Calculated properties

| Compound | Space group | Case | Theory | Remark | Result |
|---|---|---|---|---|---|
| calcium metatantalate (CaTa2O6) | #162 | - | DFT-PBEsol | - | hole mass (harmonic mean over directions) 2.022 m_e; shear modulus (Hill average) 52.65 GPa; Young's modulus (Hill average) 136.5 GPa; elastic constant C11 269.8 GPa; elastic constant C12 136.6 GPa |
| Cu3 O3 Te1 V1 | #160 | - | DFT-PBEsol | - | hole mass (harmonic mean over directions) 1.986 m_e; elastic constant C11 59.70 GPa; elastic constant C12 66.66 GPa; elastic constant C13 35.38 GPa; elastic constant C33 43.79 GPa |
| Hg3 Mg2 S4 Se1 | #160 | - | TASK | - | hole mass (harmonic mean over directions) 0.408 m_e |
| S4 Se1 Sn4 Sr1 | #44 | - | DFT-r2SCAN | doubtful | hole mass (harmonic mean over directions) 0.118 m_e |
| La2 Na1 O1 S5 Ta1 | #1 | - | DFT-r2SCAN | - | hole mass (harmonic mean over directions) 0.723 m_e; highest zone-centre vibration of the computed cell 576.4 cm⁻¹ |
| K2 Na4 Rb2 S1 Se3 | #107 | - | DFT-PBEsol | doubtful | hole mass (harmonic mean over directions) 1.255 m_e |
| ordered Sc0.2In0.8N | #87 | - | DFT-r2SCAN | - | hole mass (harmonic mean over directions) 0.550 m_e |
| As1 Cd2 P3 Si2 | #5 | - | mTASK | - | hole mass (harmonic mean over directions) 0.310 m_e |
| CdB2TiO6 | R-3 | - | LDA+U | - | hole mass (harmonic mean over directions) 1.118 m_e |
| K2MnF2Cl4 | I4/mmm | - | WC | doubtful | hole mass (harmonic mean over directions) 1.254 m_e |
| cesium rubidium lead iodide CsRbPb2I6 | #31 | - | AM05 | - | hole mass (harmonic mean over directions) 0.778 m_e |
| Mg3 Se4 Te2 Zn3 | #156 | - | r2SCAN+rVV10 | - | hole mass (harmonic mean over directions) 0.335 m_e |
| InGa3Al3P7 | R3m | - | DFT-r2SCAN | - | hole mass (harmonic mean over directions) 0.375 m_e |
| Sn2Ge2Se2STe | Pm | - | rev-vdW-DF2 | - | hole mass (harmonic mean over directions) 0.315 m_e; shear modulus (Hill average) 15.97 GPa; Young's modulus (Hill average) 39.73 GPa; highest zone-centre vibration of the computed cell 256.6 cm⁻¹; energy of mixing from Sn2Ge2Se3Te and Sn2Ge2S3Te in the Pm structure -2.468 meV/atom; Poisson's ratio (Hill average) 0.244 |
| rock-salt strontium monoxide | #225 | 4 GPa | DFT-PBEsol | - | hole mass (harmonic mean over directions) 0.790 m_e |
| Au1 Ba4 Cl2 Cu1 O4 | #12 | - | HISS | doubtful | hole mass (harmonic mean over directions) 5.766 m_e |